Computed values

BaSm2PdO5 (P4/mbm)
functional: r2SCAN
average frequency weighted by the Ba partial VDOS: 93 cm^-1
average frequency weighted by the Sm partial VDOS: 143 cm^-1
average frequency weighted by the Pd partial VDOS: 212 cm^-1
average frequency weighted by the O partial VDOS: 375 cm^-1

Sr3Ga3Ge2NbO14 (P321)
functional: r2SCAN
average frequency weighted by the Sr partial VDOS: 132 cm^-1
average frequency weighted by the Ga partial VDOS: 245 cm^-1
average frequency weighted by the Ge partial VDOS: 300 cm^-1
average frequency weighted by the Nb partial VDOS: 243 cm^-1
average frequency weighted by the O partial VDOS: 450 cm^-1

In1 N1 Ti3 (No. 63)
functional: r2SCAN
average frequency weighted by the Ti partial VDOS: 242 cm^-1
average frequency weighted by the In partial VDOS: 136 cm^-1
average frequency weighted by the N partial VDOS: 519 cm^-1

Sr5As4 (Cmce)
functional: r²SCAN+rVV10
average frequency weighted by the Sr partial VDOS: 110 cm^-1
average frequency weighted by the As partial VDOS: 127 cm^-1

Co1 Si1 Zr1 (No. 62)
functional: r2SCAN
average frequency weighted by the Zr partial VDOS: 172 cm^-1
average frequency weighted by the Co partial VDOS: 197 cm^-1
average frequency weighted by the Si partial VDOS: 333 cm^-1

O1 S1 Zn2 (No. 122)
functional: r2SCAN
average frequency weighted by the Zn partial VDOS: 165 cm^-1
average frequency weighted by the O partial VDOS: 426 cm^-1
average frequency weighted by the S partial VDOS: 286 cm^-1

Ag1 Bi2 F12 (No. 2)
functional: r²SCAN+rVV10
average frequency weighted by the Ag partial VDOS: 150 cm^-1
average frequency weighted by the Bi partial VDOS: 146 cm^-1
average frequency weighted by the F partial VDOS: 285 cm^-1

Sr2ZnPtO6 (R-3)
functional: r2SCAN
arithmetic mean of the phonon frequencies: 282 cm^-1
Debye temperature ΘD based on the mean phonon frequency ⟨ω⟩: 540 K
max. phononic bandgap width: 67 cm^-1
zero-point vibrational energy: 52.4 meV atom⁻¹
specific heat at constant volume at 298 K: 0.391 kJ/(kg K)

B2 Be1 C2 (No. 59)
functional: r2SCAN
average frequency weighted by the Be partial VDOS: 504 cm^-1
average frequency weighted by the B partial VDOS: 801 cm^-1
average frequency weighted by the C partial VDOS: 779 cm^-1

alpha-mercuric iodide (No. 137)
functional: r²SCAN+rVV10
average frequency weighted by the Hg partial VDOS: 59 cm^-1
average frequency weighted by the I partial VDOS: 76 cm^-1

Mn(CO₃)₂ (manganese(IV) carbonate) (No. 14)
functional: r²SCAN+U
average frequency weighted by the Mn partial VDOS: 332 cm^-1
average frequency weighted by the C partial VDOS: 982 cm^-1
average frequency weighted by the O partial VDOS: 546 cm^-1

Al4 Ba3 F4 O16 Sr9 (No. 89)
functional: r2SCAN
average frequency weighted by the Ba partial VDOS: 105 cm^-1
average frequency weighted by the Sr partial VDOS: 148 cm^-1
average frequency weighted by the Al partial VDOS: 482 cm^-1
average frequency weighted by the O partial VDOS: 378 cm^-1
average frequency weighted by the F partial VDOS: 253 cm^-1

As1 Na1 Sr1 (No. 189)
functional: r²SCAN+rVV10
average frequency weighted by the Na partial VDOS: 177 cm^-1
average frequency weighted by the Sr partial VDOS: 104 cm^-1
average frequency weighted by the As partial VDOS: 122 cm^-1

Sr2CuCl6 (P21/c)
functional: r²SCAN+rVV10
average frequency weighted by the Sr partial VDOS: 108 cm^-1
average frequency weighted by the Cu partial VDOS: 150 cm^-1
average frequency weighted by the Cl partial VDOS: 166 cm^-1

H2 O4 Se1 (No. 19)
functional: r²SCAN+rVV10
average frequency weighted by the H partial VDOS: 1561 cm^-1
average frequency weighted by the Se partial VDOS: 316 cm^-1
average frequency weighted by the O partial VDOS: 449 cm^-1

Ba2Fe(BO3)2 (P-1)
functional: r²SCAN+U
average frequency weighted by the Ba partial VDOS: 107 cm^-1
average frequency weighted by the Fe partial VDOS: 189 cm^-1
average frequency weighted by the B partial VDOS: 881 cm^-1
average frequency weighted by the O partial VDOS: 447 cm^-1